When Pd$_{Ga}$ in GaN (gallium nitride) (charge -1, spin 1, about Cs symmetry, nucleus: Pd with 4 N at 2.14 to 2.16 Å, part of the defect and with the most spin) is calculated with r²SCAN on HSE06 geometries (remark: transition-metal guests' couplings missed their lab check; the orbital term is left out, and may be large), the isotropic ¹⁰⁵Pd hyperfine coupling a is 74.4 MHz and the axial ¹⁰⁵Pd hyperfine coupling b (A∥ = a + 2b) is -10.3 MHz.